Computed values

- a free-standing (101) film of 6 cation layers cut from tetragonal (P42/nmc) ZrO2, indexed on a 3.6 × 3.6 × 5.2 Å cell, bare, doped with 2 Sm for Zr and 1 O vacancy per 45 Å² cell, dopants in the second cation layer: PBEsol on r2SCAN+rVV10 geometries (remark: not checked against measurements) Sm doping energy relative to bixbyite Sm2O3 as reactant and monoclinic ZrO2 as product -0.609 eV per Sm, E_vac offset change vs. undoped film (dopant-side face − far face) -1.06 eV